| Formula | System | Method | e²qQ/h for ¹⁷O [MHz] | Voronoi atomic spin population ρ [electrons] |
|---|---|---|---|---|
| argutite (GeO$_{2}$) | nitrogen replacing oxygen adjacent to an interstitial hydrogen atom, charge +1, spin 1/2, about Cs symmetry, nucleus: O with 3 Ge at 1.88 to 1.91 Å, 2.68 Å from the atom with the most spin, mean of 2 alike | r2SCAN on HSE06 geometries | 7.50 | 0.013 |